When monoclinic VNi (P21/m, No. 11) (uniaxial strain ∥ [010]: -0.8%) is calculated with OFR2, the DOS near EF (about ±0.2 eV) is 1.210 states/eV per atom, the average electron speed at the Fermi level is 2.511 10⁵ m/s, the E_strain is 0.776 meV per atom and the axial stress under uniaxial loading (tensile positive) is -2.536 GPa.

We ran HSE06 on rhombohedral CoNi2Cu (R-3m, No. 166) and found that its DOS near EF (about ±0.2 eV) is 0.453 states/eV per atom, its spin polarisation near the Fermi level is -50.75 % and its highest spin moment of any atom is 2.168 μ_B.

We ran PBEsol+SOC on Au3B2 (R-3c) and found that its DOS near EF (about ±0.2 eV) is 0.272 states/eV per atom.

We ran HSE06 on hexagonal Ti2NbSi3 (P-6m2, No. 187) (constrained to the Ti2NbAl3 lattice) and found that its DOS near EF (about ±0.2 eV) is 0.378 states/eV per atom.